Crystal  System  Method  Remark  Bader charge on that N atom [e]
nitrogen-on-oxygen substitutional defect in amorphous indium-gallium-zinc oxide (In:Ga:Zn molar ratio of 2:1:2)  charge 0, with N bonded to Ga at 1.92 Å, Zn at 1.97 Å, Zn at 2.06 Å, Zn at 2.06 Å  r²SCAN  a learned potential made the glass  -1.23
N_O in amorphous In-Ga oxide (In:Ga = 3:1)  charge 0, with N bonded to Ga at 1.98 Å, In at 2.16 Å, In at 2.26 Å, In at 2.64 Å  r²SCAN  a learned potential made the glass  -1.21
N on O's site in amorphous Ga2O3  charge 0, with N bonded to Ga at 1.94 Å, Ga at 1.95 Å, Ga at 1.97 Å  r²SCAN  a learned potential made the glass  -1.22
N on O's site in amorphous Ga-Zn oxide (Ga:Zn = 2:1)  charge 0, with N bonded to Ga at 1.88 Å, Ga at 1.92 Å, Ga at 1.93 Å  r²SCAN  a learned potential made the glass  -1.20
nitrogen-on-oxygen substitutional defect in amorphous indium-gallium-zinc oxide (In:Ga:Zn molar ratio of 3:2:1)  charge 0, with N bonded to Ga at 1.92 Å, Ga at 1.99 Å, In at 2.19 Å  r²SCAN  a learned potential made the glass  -1.11
low-density amorphous InGaZnO4 (5.24 g/cm³) with one O atom replaced by N  charge 0, with N bonded to Ga at 1.89 Å, Zn at 1.95 Å, In at 2.12 Å  r²SCAN  a learned potential made the glass  -1.14
N_O in amorphous In-Zn oxide (In:Zn = 1:1)  charge 0, with N bonded to Zn at 1.97 Å, In at 2.19 Å, In at 2.21 Å, In at 2.27 Å  r²SCAN  a learned potential made the glass  -1.22
N_O in amorphous In-Zn oxide (In:Zn = 1:3)  charge 0, with N bonded to Zn at 1.96 Å, In at 2.09 Å, In at 2.14 Å  r²SCAN  a learned potential made the glass  -1.09
N on O's site in amorphous In-Ga-Zn oxide (In:Ga:Zn = 2:3:1)  charge 0, with N bonded to Ga at 1.88 Å, Zn at 1.98 Å, In at 2.19 Å, In at 2.21 Å  r²SCAN  a learned potential made the glass  -1.32
nitrogen-on-oxygen substitutional defect in amorphous indium-gallium-zinc oxide (In:Ga:Zn molar ratio of 2:1:1)  charge 0, with N bonded to Zn at 1.89 Å, Zn at 1.93 Å, In at 2.18 Å, In at 2.60 Å  r²SCAN  a learned potential made the glass  -1.14
N_O in amorphous In-Ga oxide (In:Ga = 1:2)  charge 0, with N bonded to Ga at 1.83 Å, In at 2.08 Å, In at 2.17 Å  r²SCAN  a learned potential made the glass  -1.11
N on O's site in amorphous In-Ga oxide (In:Ga = 2:1)  charge 0, with N bonded to Ga at 1.92 Å, Ga at 1.92 Å, In at 2.37 Å, In at 2.49 Å  r²SCAN  a learned potential made the glass; a lower form of another sort isn't counted  -1.24
nitrogen-on-oxygen substitutional defect in amorphous indium-gallium-zinc oxide (In:Ga:Zn molar ratio of 3:1:1)  charge 0, with N bonded to Ga at 1.90 Å, In at 2.26 Å, In at 2.27 Å, In at 2.33 Å  r²SCAN  a learned potential made the glass  -1.21
N_O in amorphous In-Ga oxide (In:Ga = 1:5)  charge 0, with N bonded to Ga at 1.92 Å, Ga at 1.98 Å, In at 2.18 Å  r²SCAN  a learned potential made the glass  -1.14
nitrogen-on-oxygen substitutional defect in amorphous indium-gallium-zinc oxide (In:Ga:Zn molar ratio of 3:1:2)  charge 0, with N bonded to In at 2.11 Å, In at 2.13 Å, In at 2.15 Å  r²SCAN  a learned potential made the glass  -1.08
N on O's site in amorphous In-Zn oxide (In:Zn = 5:1)  charge 0, with N bonded to In at 2.10 Å, In at 2.14 Å, In at 2.20 Å, In at 2.39 Å  r²SCAN  a learned potential made the glass  -1.19
nitrogen-on-oxygen substitutional defect in amorphous indium-gallium-zinc oxide (In:Ga:Zn molar ratio of 2:1:3)  charge 0, with N bonded to Ga at 1.89 Å, Zn at 1.92 Å, Ga at 2.00 Å  r²SCAN  a learned potential made the glass  -1.20
N_O in amorphous In-Ga oxide (In:Ga = 1:1)  charge 0, with N bonded to Ga at 1.88 Å, In at 2.13 Å, In at 2.19 Å  r²SCAN  a learned potential made the glass  -1.11
nitrogen-on-oxygen substitutional defect in amorphous indium-gallium-zinc oxide (In:Ga:Zn molar ratio of 4:1:1)  charge 0, with N bonded to Ga at 1.92 Å, In at 2.12 Å, In at 2.13 Å  r²SCAN  a learned potential made the glass  -1.13
N on O's site in amorphous In2O3  charge 0, with N bonded to In at 2.06 Å, In at 2.10 Å, In at 2.13 Å  r²SCAN  a learned potential made the glass  -1.08
N on O's site in amorphous In-Ga-Zn oxide (In:Ga:Zn = 5:1:6)  charge 0, with N bonded to Ga at 1.89 Å, Zn at 1.91 Å, Zn at 1.98 Å  r²SCAN  a learned potential made the glass  -1.13
N on O's site in amorphous In-Ga-Zn oxide (In:Ga:Zn = 1:3:2)  charge 0, with N bonded to Ga at 1.89 Å, Ga at 1.90 Å, Ga at 1.91 Å  r²SCAN  a learned potential made the glass  -1.22
N on O's site in amorphous In-Zn oxide (In:Zn = 1:5)  charge 0, with N bonded to Zn at 1.97 Å, Zn at 2.01 Å, In at 2.19 Å, In at 2.31 Å  r²SCAN  a learned potential made the glass  -1.19
nitrogen-on-oxygen substitutional defect in amorphous indium-gallium-zinc oxide (In:Ga:Zn molar ratio of 4:2:3)  charge 0, with N bonded to Zn at 1.93 Å, In at 2.13 Å, In at 2.22 Å, In at 2.55 Å  r²SCAN  a learned potential made the glass  -1.14
N_O in amorphous In-Zn oxide (In:Zn = 1:2)  charge 0, with N bonded to In at 2.14 Å, In at 2.15 Å, In at 2.26 Å, In at 2.28 Å  r²SCAN  a learned potential made the glass  -1.29